When the reaction Ru(cymene)(chd)* → Ru(cyclo[C(CH(CH3)2)CHCHC(CH2)CHCH])(chd)* + H* on Ru(0001) precovered with 5.0 O per nm² (1.59 nm² cell, chd: 1,3-cyclohexadiene, cymene: p-cymene) is calculated with RPBE//rev-vdW-DF2 (remark: the reactant is unbound in this method, so this means little), the intrinsic activation energy of the surface step, from the adsorbed reactant is 1.34 eV.
When the reaction CO* → C* + O* on Ir(100) is calculated with r2SCAN+rVV10//rev-vdW-DF2 (remark: the same calculation in rev-vdW-DF2 missed its lab check), the intrinsic activation energy of the surface step, from the adsorbed reactant is 2.19 eV and the energy of the activated complex relative to the reactant in the gas phase is -0.29 eV.
When the reaction MoO2(acac)2* → MoO2(CH3C(O)CC(CH3)O)(acac)* + H* on Mo(110) precovered with 4.6 O per nm² (1.75 nm² cell, acac: acetylacetonate) is calculated with r2SCAN+rVV10//rev-vdW-DF2 (remark: the same calculation in rev-vdW-DF2 missed its lab check on clean surfaces' barriers), the intrinsic activation energy of the surface step, from the adsorbed reactant is 0.67 eV, the energy of the activated complex relative to the reactant in the gas phase is -5.48 eV and the transition-state energy relative to that on the clean surface, both referenced to the gas phase is 0.50 eV.
We ran r2SCAN+rVV10//rev-vdW-DF2 on the reaction H2* → 2 H* on Si-terminated TaSi2(10-12) precovered with 5.2 Cl per nm² (1.53 nm² cell) (remark: the same calculation in rev-vdW-DF2 missed its lab check on clean surfaces' barriers) and found that its intrinsic activation energy of the surface step, from the adsorbed reactant is 0.16 eV, its E_a,rev (from separately adsorbed products) is 0.68 eV and its energy of the activated complex relative to the reactant in the gas phase is 0.10 eV.
When the reaction Ru(dmbd)(CO)3* → Ru(dmbd)(CO)2* + CO* on Al-terminated RuAl(100) precovered with 14.9 Al per nm² (1.61 nm² cell, dmbd: 2,3-dimethylbutadiene) is calculated with r2SCAN+rVV10//rev-vdW-DF2 (remark: the same calculation in rev-vdW-DF2 missed its lab check on clean surfaces' barriers; the surface itself rearranges; an adsorbed state may be short-lived; the saddle has no imaginary mode on a rigid slab; the layer is metastable; the saddle is mainly another motion than the bond's breaking), the intrinsic activation energy of the surface step, from the adsorbed reactant is 0.84 eV.
We ran r2SCAN+rVV10//rev-vdW-DF2 on the reaction AlH2(iPr-amd)* → AlH2* + iPr-amd* on Co(0001) (iPr-amd: N,N'-diisopropylacetamidinate) (remark: the same calculation in rev-vdW-DF2 missed its lab check; its magnetic state may differ from rev-vdW-DF2's; only an estimate, as no saddle converged; a reactant or product has no intact minimum; further bonds break past the saddle) and found that its intrinsic activation energy of the surface step, from the adsorbed reactant is 1.41 eV and its energy of the activated complex relative to the reactant in the gas phase is -0.97 eV.
We ran optB88-vdW//rev-vdW-DF2 on the reaction H2* → 2 H* on Al-terminated θ-CuAl2(001) precovered with 4.8 N(CH3)2 per nm² (1.46 nm² of surface per periodic cell) (remark: the same calculation in rev-vdW-DF2 missed its lab check on clean surfaces' barriers; the surface itself rearranges; the search may have missed a lower arrangement of the layer) and found that its intrinsic activation energy of the surface step, from the adsorbed reactant is 0.96 eV, its E_a,rev (from separately adsorbed products) is 1.03 eV, its energy of the activated complex relative to the reactant in the gas phase is 0.89 eV and its transition-state energy relative to that on the clean surface, both referenced to the gas phase is 0.27 eV.
We ran rev-vdW-DF2 on the elementary reaction cyclo[CCHCHCHCH]_ads → cyclo[CCCHCHCH]_ads + H_ads over Al/Cu-terminated eta2-CuAl(001) (axis setting b < c < a) (remark: this method missed its lab check) and found that its intrinsic activation energy of the surface step, from the adsorbed reactant is 1.75 eV.